First-principles data

At the MACE-MPA-0 (machine-learned potential) level, the CoCu3 (11-20) surface [R-3m] (5.0 Å film) shows a surface energy of 1.72 J m⁻².

At the PET-MAD-S 1.6 (machine-learned potential) level, the ScAlN2 (11-20) surface [P3m1] (5.0 Å film) shows a surface energy of 1.76 J m⁻².

According to PET-OMat-S (machine-learned potential), the MgCd2S2Se (11-20) surface [P3m1] (8.4 Å film) has a surface energy of 0.37 J m⁻².

According to DFT (PBEsol), the MgZn3O4 (010) surface [Amm2] (11.9 Å film) (remark: doubtful: it includes the strain energy of another functional's geometry) has a surface energy of 2.76 J m⁻².

According to DFT-LDA, the Ge2N2O (010) surface [Cmc21] (8.8 Å film) (remark: doubtful: it includes the strain energy of another functional's geometry) has a surface energy of 1.76 J m⁻².

According to DFT (PBEsol), the C16 Zr2Rh (101) surface (4.2 Å film) has a surface energy of 1.88 J m⁻².

At the TPSS level, the antifluorite dipotassium monosulfide (111) surface (8.5 Å film) (remark: doubtful: it includes the strain energy of another functional's geometry) shows a surface energy of 0.15 J m⁻².

According to Buckingham (force field), the (001) surface of rutile TiO2 [P42/mnm] (7.3 Å film) has a surface energy of 2.44 J m⁻². In the lab, TiO2 (rutile, P42/mnm) shows a mean surface energy of 2.2 J/m² (anhydrous surface).